transition-state theory on rev-vdW-DF2//r²SCAN+rVV10 gives the etch step (*O)2TiF2 + H2O(g) → (*O)TiF2(OH) + *OH (H2O breaking the Ti-O back bond; once the site has reacted with 1 HF; Ti in place of the reacting Si atom; the site also has a dative bond to *OH) on α-cristobalite SiO$_2$(101) surface with 4.9 single silanols/nm² (1.63 nm² cell) (remark: r2SCAN+rVV10 missed its lab check on barriers) a log10 of the forward rate per vacant site (s⁻¹) from the gas at a reactant partial pressure of 1 Torr and 25 °C of -4.0, a log10 of the forward rate per vacant site (s⁻¹) from the gas at a reactant partial pressure of 1 Torr and 250 °C of -1.6, a log10 of the forward rate per vacant site (s⁻¹) from the gas at a reactant partial pressure of 1 Torr and 600 °C of -0.2, a log₁₀ of the surface reaction rate constant k (s⁻¹) from the adsorbed state at 25 °C of -2.4, a log₁₀ of the surface reaction rate constant k (s⁻¹) from the adsorbed state at 250 °C of 3.9 and a log₁₀ of the surface reaction rate constant k (s⁻¹) from the adsorbed state at 600 °C of 7.2. transition-state theory on r²SCAN+rVV10 predicts that the reaction Si2H6(g) → SiH3* + SiH3* (dissociative adsorption) at the two atoms of the upper terrace's last dimer (bare Si and bare Si) on otherwise H-covered Si(001)-2×1 with rebonded SB steps (4.73 nm² cell) (remark: this method missed its lab check on barriers) has a log10 of the rate in s⁻¹ per unoccupied site for gas-phase reactant at 1 Torr crossing the barrier at 400 °C of 0.2, a log10 of the rate in s⁻¹ per unoccupied site for gas-phase reactant at 1 Torr crossing the barrier at 600 °C of 0.6, a log10 of the rate in s⁻¹ per unoccupied site for gas-phase reactant at 1 Torr crossing the barrier at 800 °C of 0.9, a log10 of the rate in s⁻¹ per unoccupied site for gas-phase reactant at 1 Torr crossing the barrier at 1000 °C of 1.1, a log10 k (s⁻¹) for barrier crossing from the adsorbed state, 400 °C of 9.0 and a log10 k (s⁻¹) for barrier crossing from the adsorbed state, 600 °C of 9.8. transition-state theory on RPBE//r²SCAN+rVV10 gives the reaction AsH3(g) → AsH2* + H* (dissociative adsorption; AsH2 goes to the Ga atom and H to the As atom) at the two atoms of one dimer (bare Ga and bare As) on α phase of the clean GaAs(001)-c(4×4) surface (the dimer is the middle one of its block, 1.28 nm² cell) (remark: r2SCAN+rVV10 missed its lab check on barriers) a log10 of the rate in s⁻¹ per unoccupied site for gas-phase reactant at 1 Torr crossing the barrier at 400 °C of -5.3, a log10 of the rate in s⁻¹ per unoccupied site for gas-phase reactant at 1 Torr crossing the barrier at 550 °C of -3.8 and a log10 of the rate in s⁻¹ per unoccupied site for gas-phase reactant at 1 Torr crossing the barrier at 700 °C of -2.7. transition-state theory on rev-vdW-DF2//r²SCAN+rVV10 gives the etch step (*Ge)(*Si)(*SiCl)GeCl + Cl2(g) → (*Si)(*SiCl)GeCl2 + *GeCl (Cl2 breaking the Ge-Ge back bond) on (2×1)-reconstructed Si$_{0.5}$Ge$_{0.5}$(100) surface with each dimer atom terminated by one chlorine atom (at the Ge that starts bonded to Cl at 2.16, Si at 2.40, Si at 2.47 and Ge at 2.44 Å, whose 2.44 Å bond breaks, 1.22 nm² cell) (remark: r2SCAN+rVV10 missed its lab check on barriers; a lower path may exist; one random arrangement of the alloy) a log10 of the forward rate per vacant site (s⁻¹) from the gas at a reactant partial pressure of 1 Torr and 25 °C of -9.9, a log10 of the forward rate per vacant site (s⁻¹) from the gas at a reactant partial pressure of 1 Torr and 250 °C of -4.9, a log10 of the forward rate per vacant site (s⁻¹) from the gas at a reactant partial pressure of 1 Torr and 600 °C of -2.0, a log₁₀ of the surface reaction rate constant k (s⁻¹) from the adsorbed state at 25 °C of -3.1 and a log₁₀ of the surface reaction rate constant k (s⁻¹) from the adsorbed state at 250 °C of 2.9. transition-state theory on HSE06-D3(BJ)//r²SCAN+rVV10 gives the reaction SiH4(g) → SiH3* + H* (dissociative adsorption) at the two atoms of one dimer (bare Si and bare Si) on clean Si(001)-(2×1) with one subsurface Ga atom just below the reaction site (2.36 nm² cell) (remark: r2SCAN+rVV10 missed its lab check on barriers) a log10 of the rate in s⁻¹ per unoccupied site for gas-phase reactant at 1 Torr crossing the barrier at 400 °C of 3.8, a log10 of the rate in s⁻¹ per unoccupied site for gas-phase reactant at 1 Torr crossing the barrier at 600 °C of 3.6, a log10 of the rate in s⁻¹ per unoccupied site for gas-phase reactant at 1 Torr crossing the barrier at 800 °C of 3.5, a log10 of the rate in s⁻¹ per unoccupied site for gas-phase reactant at 1 Torr crossing the barrier at 1000 °C of 3.5, a log10 k (s⁻¹) for barrier crossing from the adsorbed state, 400 °C of 9.7 and a log10 k (s⁻¹) for barrier crossing from the adsorbed state, 600 °C of 10.1. transition-state theory on rev-vdW-DF2//r²SCAN+rVV10 gives the reaction SiH4(g) → SiH3* + H* (dissociative adsorption; SiH3 goes to the N atom and H to the Al atom) at two bonded surface atoms (bare Al and bare N) on clean (10$\bar{1}$0) face of AlN (1.23 nm² cell) (remark: r2SCAN+rVV10 missed its lab check on barriers) a log10 of the rate in s⁻¹ per unoccupied site for gas-phase reactant at 1 Torr crossing the barrier at 1100 °C of 3.9, a log10 of the rate in s⁻¹ per unoccupied site for gas-phase reactant at 1 Torr crossing the barrier at 1350 °C of 3.8, a log10 of the rate in s⁻¹ per unoccupied site for gas-phase reactant at 1 Torr crossing the barrier at 1600 °C of 3.7 and a log10 k (s⁻¹) for barrier crossing from the adsorbed state, 1100 °C of 11.6. transition-state theory on r²SCAN+rVV10 gives the etch step (*Ge)SiI3 + I2(g) → *GeI + SiI4(g) (I2 breaking the last Si-Ge back bond) on hydrogen-terminated germanium (111) with one Ge-H bond per top-layer atom (1.25 nm² cell) (remark: this method missed its lab check on barriers; a lower path may exist) a log10 of the forward rate per vacant site (s⁻¹) from the gas at a reactant partial pressure of 1 Torr and 25 °C of -18.9, a log10 of the forward rate per vacant site (s⁻¹) from the gas at a reactant partial pressure of 1 Torr and 250 °C of -10.0, a log10 of the forward rate per vacant site (s⁻¹) from the gas at a reactant partial pressure of 1 Torr and 600 °C of -5.1, a log₁₀ of the surface reaction rate constant k (s⁻¹) from the adsorbed state at 25 °C of -16.1, a log₁₀ of the surface reaction rate constant k (s⁻¹) from the adsorbed state at 250 °C of -3.8 and a log₁₀ of the surface reaction rate constant k (s⁻¹) from the adsorbed state at 600 °C of 2.7. transition-state theory on ωB97M-V//r²SCAN+rVV10 gives the ligand transfer Cl* + CF3COOH → CF3COO* + HCl, which hands CF3COO to a top Ni atom (originally bonded to 5 Cl) on NiCl2(10-14) (1.44 nm² cell) (remark: r2SCAN+rVV10 missed its lab check on barriers; a lower path may exist; the products lie above the transition state) a base-10 logarithm of the forward rate per unoccupied site in s⁻¹, from the gas at 1 Torr, 150 °C of 0.0, a base-10 logarithm of the forward rate per unoccupied site in s⁻¹, from the gas at 1 Torr, 250 °C of 0.0, a base-10 logarithm of the forward rate per unoccupied site in s⁻¹, from the gas at 1 Torr, 350 °C of 0.1, a log10 k (k in s⁻¹) at 150 °C, starting from the adsorbed state of 2.4, a log10 k (k in s⁻¹) at 250 °C, starting from the adsorbed state of 4.4 and a log10 k (k in s⁻¹) at 350 °C, starting from the adsorbed state of 5.8. transition-state theory on RPBE//r²SCAN+rVV10 gives the reaction Si2H6(g) + H* → SiH3* + SiH4(g) (exchange with a surface group; the molecule's Si atom gives one of its own H atoms to the leaving group, and takes the surface's) at a surface Si atom on H-covered Si(001)-2×1, with one C atom just under the site (2.36 nm² cell) (remark: not checked against measurements) a log10 of the rate in s⁻¹ per unoccupied site for gas-phase reactant at 1 Torr crossing the barrier at 400 °C of -12.7, a log10 of the rate in s⁻¹ per unoccupied site for gas-phase reactant at 1 Torr crossing the barrier at 600 °C of -9.2, a log10 of the rate in s⁻¹ per unoccupied site for gas-phase reactant at 1 Torr crossing the barrier at 800 °C of -6.9 and a log10 of the rate in s⁻¹ per unoccupied site for gas-phase reactant at 1 Torr crossing the barrier at 1000 °C of -5.3. transition-state theory on RPBE//r²SCAN+rVV10 gives the etch step (*N)2SiF2 + Cl2(g) → (*N)SiClF2 + *NCl (Cl2 breaking the Si-N back bond; once the site has reacted with 1 HF; the site also has a dative bond to *NH2) on β-Si$_3$N$_4$(0001) with surface densities of 6.0 NH$_2$/nm² and 6.0 NH/nm² (1.50 nm² cell) (remark: r2SCAN+rVV10 missed its lab check on barriers; a higher saddle may lie on the way; a lower path may exist) a base-10 logarithm of the forward rate per unoccupied site in s⁻¹, from the gas at 1 Torr, 25 °C of -27.8, a base-10 logarithm of the forward rate per unoccupied site in s⁻¹, from the gas at 1 Torr, 250 °C of -14.9 and a base-10 logarithm of the forward rate per unoccupied site in s⁻¹, from the gas at 1 Torr, 600 °C of -7.9. transition-state theory on RPBE//r²SCAN+rVV10 gives the etch step CF4(g) → CF3 (on 1 O and 1 Sr) + F (on 4 Sr and 1 Ti) (CF4 breaking its C-F bond) on SrO termination of the clean tetragonal SrTiO$_3$(001) surface (1.21 nm² cell) (remark: not checked against measurements) a base-10 logarithm of the forward rate per unoccupied site in s⁻¹, from the gas at 1 Torr, 25 °C of -29.4, a base-10 logarithm of the forward rate per unoccupied site in s⁻¹, from the gas at 1 Torr, 250 °C of -15.8 and a base-10 logarithm of the forward rate per unoccupied site in s⁻¹, from the gas at 1 Torr, 600 °C of -8.2. transition-state theory on HSE06-D3(BJ)//r²SCAN+rVV10 gives the etch step CCl4(g) → CCl3 (near the surface, with no covalent bond to it) + Cl (on 1 Ti), where the CCl3 is held as a cation (CCl4 breaking its C-Cl bond) on unmodified anatase TiO$_2$(101) (1.16 nm² cell) (remark: not checked against measurements; the saddle may be that of another motion) a base-10 logarithm of the forward rate per unoccupied site in s⁻¹, from the gas at 1 Torr, 25 °C of -11.7, a base-10 logarithm of the forward rate per unoccupied site in s⁻¹, from the gas at 1 Torr, 250 °C of -5.7, a base-10 logarithm of the forward rate per unoccupied site in s⁻¹, from the gas at 1 Torr, 600 °C of -2.3, a log10 k (k in s⁻¹) at 25 °C, starting from the adsorbed state of -11.2, a log10 k (k in s⁻¹) at 250 °C, starting from the adsorbed state of -0.7 and a log10 k (k in s⁻¹) at 600 °C, starting from the adsorbed state of 4.8. transition-state theory on RPBE//r²SCAN+rVV10 predicts that the etch step CCl4(g) → CCl3 (near the surface, with no covalent bond to it) + Cl (on 2 Hf), where the CCl3 is held as a cation (CCl4 breaking its C-Cl bond) on bare monoclinic HfO2(001) (1.06 nm² cell) (remark: not checked against measurements; the surface is metastable, as it has a lower form) has a base-10 logarithm of the forward rate per unoccupied site in s⁻¹, from the gas at 1 Torr, 25 °C of -17.6, a base-10 logarithm of the forward rate per unoccupied site in s⁻¹, from the gas at 1 Torr, 250 °C of -9.2 and a base-10 logarithm of the forward rate per unoccupied site in s⁻¹, from the gas at 1 Torr, 600 °C of -4.6. transition-state theory on r²SCAN+rVV10 predicts that the ligand transfer F* + SiCl2(CH3)2 → Cl* + SiFCl(CH3)2, which hands Cl to a top Al atom (originally bonded to 5 F) on amorphous AlF$_3$ (1.39 nm² cell) (remark: this method missed its lab check on barriers; a higher saddle may lie on the way; one site of one small amorphous model; the barrier may be largely the molecule's release from another site) has a base-10 logarithm of the forward rate per unoccupied site in s⁻¹, from the gas at 1 Torr, 250 °C of -3.0, a base-10 logarithm of the forward rate per unoccupied site in s⁻¹, from the gas at 1 Torr, 350 °C of -2.5, a log10 k (k in s⁻¹) at 150 °C, starting from the adsorbed state of -4.2, a log10 k (k in s⁻¹) at 250 °C, starting from the adsorbed state of -1.1 and a log10 k (k in s⁻¹) at 350 °C, starting from the adsorbed state of 1.0. transition-state theory on HSE06-D3(BJ)//r²SCAN+rVV10 predicts that the reaction NH3(g) + CH3* → NH2* + CH4(g) (exchange with a surface group; the molecule's H atom bonds to the surface group's C atom, and the rest of the molecule stays on the surface) at a surface In atom next to Ga on H-precovered GaN(0001), reaction site excepted (H on three top atoms in four, a neighbouring Ga bears H, 1.05 nm² cell) (remark: not checked against measurements) has a log10 of the rate in s⁻¹ per unoccupied site for gas-phase reactant at 1 Torr crossing the barrier at 700 °C of 3.6, a log10 of the rate in s⁻¹ per unoccupied site for gas-phase reactant at 1 Torr crossing the barrier at 900 °C of 3.3, a log10 of the rate in s⁻¹ per unoccupied site for gas-phase reactant at 1 Torr crossing the barrier at 1100 °C of 3.2, a log10 k (s⁻¹) for barrier crossing from the adsorbed state, 700 °C of 5.6, a log10 k (s⁻¹) for barrier crossing from the adsorbed state, 900 °C of 6.8 and a log10 k (s⁻¹) for barrier crossing from the adsorbed state, 1100 °C of 7.7.